DFT results

Task: estimate the DFT-r2SCAN result for Pd2GaAl (P21).
Answer: E_form -0.79 eV atom⁻¹

Task: estimate the DFT-r2SCAN result for cubic cesium strontium chloride (Pm-3m).
Answer: E_form -2.62 eV atom⁻¹

Task: estimate the DFT-r2SCAN result for Ti₂NbMo₂Cu₃ (P4/mmm).
Answer: E_form -0.10 eV atom⁻¹

Q: What does DFT-PBE give for CaYPb (I4/mmm)?
A: The E_form is -0.48 eV atom⁻¹.